First-principles data

## PtSiS in Pca2_1, orthorhombic
DFT (PBEsol) results
electron band mass: 0.28 m0